Computed values

* Mn2Pb (P-62m): SCAN+rVV10 net magnetic moment μ 2.48 μ_B/atom
* ZrO$_{2}$ (Pnma): GGA-PBEsol theoretical density 3.253 g/cm³, average nearest-neighbor distance ⟨d$_{NN}$⟩ 1.992 Å, a 6.491 Å, b 4.006 Å, c-axis length 9.677 Å, mean distance d$_{avg}$ of the 5 nearest atoms from the Zr site 2.036 Å; vs observed: ZrO2 (phase not stated): density = 5.8 g/cm³ (ceramic, 298 K)